Calculated properties

* Ba2ClN in #166: rSCAN formation energy -1.59 eV per atom
* BeMg3Te4 in #8: DFT (PBEsol) (remark: without LO-TO splitting) highest zone-center phonon 437 cm⁻¹
* AuCd-type IrMo, (001) in-plane biaxial strain of +2%, no out-of-plane cell relaxation: HSEsol+SOC theoretical band gap 0.00 eV; vs experiment: unstrained IrMo (Pmma): band gap 0 eV (a metal, no gap)
* AuGaHf in #216: HSE06 hybrid DFT lowest optical phonon at the zone centre (negative if imaginary) 157.9 cm⁻¹